DFT results

Crystal & Symmetry & Method & Remark & Result \\
\hline
CrBaS2 & P4/nmm, no. 129 & r²SCAN & - & mean Bader charge (Ba) 1.49 e; mean Bader charge (Cr) 1.13 e; mean Bader charge (S) -1.31 e \\
Cu7Ag & Fmmm & r²SCAN & - & mean interband ε2 from 800 to 2500 nm 1.8 \\
Al2GaCu & P4/mmm, no. 123 & r²SCAN & - & formation energy -0.05 eV/atom \\
Al5Pd & I4/mcm, no. 140 & r²SCAN & metallic, and in good metals electrons carry most of the heat & electronic thermal conductivity by Wiedemann Franz at 300 K 44 W/(m K); bulk over shear modulus 1.89; longitudinal sound speed 6.60 km/s; transverse sound speed 3.68 km/s; mean sound speed 4.09 km/s; Debye temperature 476 K; minimum lattice thermal conductivity 1.2 W/(m K) \\
Ta2CrO5N & P1, no. 1 & r²SCAN+U & - & electrons per atom (filled shells, N 2p) 4.1; band centre from the valence band top (filled shells, N 2p) -2.43 eV \\
V2Se3 & P1, no. 1 & r²SCAN & - & effective density of valence states at 300 K 2.2e+20 per cm³; distance to the next valence band of its spin 0.06 eV; distance to the valence top of the other spin 0.35 eV \\
Mg3RhCu2 & P-3m1 & r²SCAN & - & unscreened plasma energy of free electrons 6.86 eV; least unscreened plasma energy over polarisations 6.78 eV; lowest plasmon 14.17 eV; plasmonic quality −ε1/ε2 at 633 nm 0.44; sunlight absorbed by an opaque piece 26 %; daylight through a 10 nm film 27 % \\
CrK2Se3 & C2/c, no. 15 & r²SCAN + spin-orbit coupling & - & magnetic anisotropy constant 0.76 MJ/m³; magnetic anisotropy energy 0.80 meV per magnetic atom; spin magnetisation 0.14 T \\